Compound	System	Method	Remark	Result
bare molybdenum (110) substrate	band of the symmetric Mo-N stretch of N bonded to two C and two Mo (mixed with the motion of the slab's own bonds; one mode per cell) at the reacting site after the step SiMe3(NMe2) → SiMe3* + NMe2*, 1.1 nm² cell	r2SCAN+rVV10	not checked against measurements; the product may have lower forms	infrared intensity (per cell, field normal to the surface) 0.9 km/mol
hydroxylated m-HfO2(-111) surface (OH coverage: 2.3 nm⁻² terminal, 2.3 nm⁻² bridging)	band of the skeletal bend at Mo bonded to four F and three O (mixed with the Mo-F stretch of F bonded to Hf and Mo; skeletal bend at Hf bonded to two F and six O; one mode per cell) at the reacting site after the step O-MoF5* + H2O → O-MoF4(OH)* + HF (earlier: MoF6 binds at O-H and loses F as HF), 1.3 nm² cell	PBEsol	not checked against measurements; other bonds also changed, which the equation doesn't show; the product may have lower forms; less sure, as it couples to atoms that were held; rough, from few k-points	infrared intensity (per cell, summed over both in-plane directions) 42 km/mol
amorphous InGaZnO4 with 6.9 OH/nm²	band of the skeletal bend at N bonded to two C and Si (mixed with the torsion of CH3 bonded to C; skeletal bend at CH2 bonded to C and N; the 3rd highest in wavenumber of 3 such; one mode per cell) at the reacting site before the step O-SiH2(NEt2)* + H2O → O-SiH2(OH)* + HNEt2 (earlier: SiH2(NEt2)2 binds at O-H and loses NEt2 as HNEt2), 1.2 nm² cell	r2SCAN+rVV10	not checked against measurements; one small patch, and a learned potential made the glass	infrared intensity (per cell, field normal to the surface) 0.0 km/mol
α-cristobalite SiO2(101) with 4.9 single silanols per nm²	band of the antisymmetric C-H stretch of CH3 bonded to Al (4 modes per cell) at the reacting site after the step O-SiMe3* + AlMe3 → O-AlMe2* + SiMe4 (earlier: SiMe3(NMe2) binds at O-H and loses NMe2 as HNMe2), 1.6 nm² cell	PBEsol	not checked against measurements; the product may have lower forms	infrared intensity (per cell, field normal to the surface) 16 km/mol
(0001) surface of β-Si3N4 bearing 6.0 NH2 and 6.0 NH per square nanometer	band of the Si-N stretch of NH2 bonded to Ru and Si (mixed with the motion of the slab's own bonds; one mode per cell) at the reacting site after the step Ru(dmbd)(CO)3 → Ru(dmbd)(CO)2* + CO (dmbd = 2,3-dimethylbutadiene), 1.5 nm² cell	r2SCAN+rVV10	not checked against measurements; the product may have lower forms	infrared intensity (per cell, field normal to the surface) 40 km/mol
Si(100)-p(2×2) (clean, buckled dimers)	band of the bend of CH bonded to two C and Hf (mixed with the C-C stretch of CH bonded to two C and Hf; antisymmetric deformation of CH3 bonded to N; the highest in wavenumber of 6 such; 2 modes per cell) at the reacting site after the step HfCp(NMe2)3 → Hf(C5H5)(NMe2)2* + NMe2*, 1.2 nm² cell	PBEsol	not checked against measurements; the product may have lower forms	infrared intensity (per cell, field normal to the surface) 0.3 km/mol
otherwise hydrogen-covered germanium (110) face	band of the scissor of SiH2 bonded to Ge and Si (one mode per cell) at the reacting site after the step Si2H6(g) → Si2H5* + H* (at two bonded surface atoms (bare Ge and bare Ge)), 1.4 nm² cell	r2SCAN+rVV10	not checked against measurements; the product may have lower forms	infrared intensity (per cell, field normal to the surface) 8.2 km/mol
bare Ru(0001)	band of the rock of CH2 bonded to C and two Ru (mixed with the twist of CH2 bonded to C and two Ru; wag of CH2 bonded to C and two Ru; the 2nd highest in wavenumber of 3 such; one mode per cell) at the reacting site after the step Et* → CH2=CH2* + H* (earlier: Et is adsorbed alone), 1.0 nm² cell	rev-vdW-DF2	not checked against measurements; the product may have lower forms	infrared intensity (per cell, field normal to the surface) 0.0 km/mol
hydroxylated α-Al2O3(0001), with 15.3 bridging OH per nm²	band of the antisymmetric Mo-F stretch of F bonded to Mo (mixed with the Mo-O stretch of OH bonded to Mo; the higher in wavenumber of 2 such; one mode per cell) at the reacting site after the step O-MoF5* + H2O → O-MoF4(OH)* + HF (earlier: MoF6 binds at O-H and loses F as HF), 1.4 nm² cell	r2SCAN+rVV10	not checked against measurements; the product may have lower forms; less sure, as it couples to atoms that were held	infrared intensity (per cell, field normal to the surface) 14 km/mol
Si0.5Ge0.5(100) with each dimer bearing OH at its Si end and H at its Ge end, on alternating sides from dimer to dimer along the row	band of the O-H stretch of OH bonded to Si (3 modes per cell) at the reacting site before the step O-H* + MoO2Cl2 → O-MoO2Cl* + HCl, 1.2 nm² cell	PBEsol	not checked against measurements; one random arrangement of the alloy	infrared intensity (per cell, field normal to the surface) 42 km/mol
bare aluminum (111) substrate	band of the Al-F stretch of F bonded to Al and Mo (mixed with the Mo-F stretch of F bonded to Mo; the higher in wavenumber of 2 such; one mode per cell) at the reacting site after the step MoF6 → MoF5* + F*, 1.1 nm² cell	PBEsol	not checked against measurements; the product may have lower forms	infrared intensity (per cell, field normal to the surface) 0.6 km/mol